Calculated properties

formula  symmetry  system  theory  remark  highest optical phonon frequency at Γ [cm-1]
trigonal Al₃As₂N  P3m1, #156  -  PET-OMat-S (machine-learned potential)  without LO-TO splitting  657
trigonal Ag₂BaSeTe  P3m1, #156  -  PBEsol  without LO-TO splitting  144
tetragonal CGa₂Ti₆  P4/mmm, #123  -  PBEsol  without LO-TO splitting  724
tetragonal CdIn₂MgPt₂  P-4m2, #115  (001) biaxial strain, ε = -2%  r²SCAN  without LO-TO splitting  242
AuAgIn4  P4/mmm  -  HSE06  without LO-TO splitting  145
AlB2N2P  I-4m2  at 10 GPa  PBEsol  without LO-TO splitting  972
cubic AuCsF₆Fr₂  Fm-3m, #225  -  PET-MAD-S 1.6 (machine-learned potential)  without LO-TO splitting  437
YTiMoIr2  I-4m2  -  PBEsol  without LO-TO splitting  294